- Ce$_{2}$InO$_{2}$ in I4/mmm: r2SCAN+rVV10 net magnetization 0.00 μ_B/atom
- Sc$_{12}$Al$_{11}$SbN$_{24}$ in Pm: HSE06 net magnetization 0.00 μ_B/atom
- Pd$_{6}$S (11-23) surface in P-31c: r2SCAN E$_{surf}$ 1.30 J m⁻²
- CrGeSbO$_{6}$ (210) surface in P4$_{2}$nm: r2SCAN+U (remark: may be polar) E$_{surf}$ 1.64 J m⁻²
- Ba$_{4}$In$_{2}$Te$_{2}$S$_{5}$ (110) surface in P4/mbm: r2SCAN E$_{surf}$ 0.53 J m⁻²
- CdTi$_{6}$N$_{4}$ in Cmcm: r2SCAN+rVV10 modulus of rigidity 119 GPa, Young modulus 300 GPa
- AsTeS$_{2}$ in P1: r2SCAN r2SCAN high-frequency relative permittivity 5.94
- Sc$_{3}$GeSe$_{2}$ in Immm: RPBE nitrogen adsorption energy calculated with the RPBE functional 0.01 eV
- Mg$_{3}$CdS$_{4}$ in Cmmm: r2SCAN r2SCAN high-frequency relative permittivity 5.47
- orthorhombic ZnAs (101) surface: r2SCAN+rVV10 E$_{surf}$ 0.76 J m⁻²
- Ag$_{2}$ZnSiSeS$_{3}$ (010) surface in Cm: the study of adsorption in HSE06+D4 (starting from r2SCAN's structures) HSE06-D4 adsorption energy of CO -0.54 eV
- TaW$_{7}$ (110) surface in Im-3m: r2SCAN E$_{surf}$ 3.47 J m⁻²
- KMgP in P4/nmm, (001) surface: HSE06, as a correction to r2SCAN+rVV10 ionization energy (HSE06) 2.20 eV, HSE06 electron affinity -0.69 eV
- NaAg$_{7}$(P$_{2}$O$_{7}$)$_{4}$ in C2: r2SCAN ΔE$_{f}$ -1.63 eV per atom
- Ta$_{2}$N in P-31m: r2SCAN, for its lowest face surface formation energy per unit area 2.44 J m⁻², work function 4.18 eV
- Rb2O2 in Immm, (013) surface: r2SCAN E$_{surf}$ 0.27 J m⁻²
- In2TeS in P3m1: an optimally tuned hybrid (PBE-based) short-range HFX fraction α$_{SR}$ (tuned) 37.7 %, ⟨r²⟩ − ⟨r⟩² of the Wannier function used for tuning 4.93 Å²
- Ba3V2O7 in I4/mmm: r2SCAN (remark: the magnetic order is undecided) net magnetization 0.17 μ_B/atom
- W5Si3 in I4/mcm: r2SCAN modulus of rigidity 137 GPa, Young modulus 354 GPa
- NdNi2Ge2 in #139, (0 0 1)-oriented surface, spin-restricted: r2SCAN E$_{surf}$ 1.43 J m⁻²
- Np$_{3}$Ni$_{8}$Zn in R-3m: r2SCAN crystallographic density D$_{x}$ 11.96 g/cm³, E$_{hull}$ (compound itself excluded from the hull) 27 meV atom⁻¹, E$_{coh}$ 4.58 eV per atom, D(E$_{F}$) 0.70 per eV per atom
- BaAu$_{11}$Ga (110) surface in C2/m: r2SCAN r2SCAN E$_{ad}$(COOH) -1.54 eV, r2SCAN E$_{ad}$(HCOO) -1.85 eV, adsorption energy of COOH relative to that of HCOO at the r²SCAN level 0.309 eV
- PbTi$_{2}$SnO$_{6}$ in P4mm: r2SCAN bulk modulus K 74 GPa
- Y$_{16}$Zn$_{7}$SnS$_{32}$ in P-43m: r2SCANh net magnetization 0.00 μ_B/atom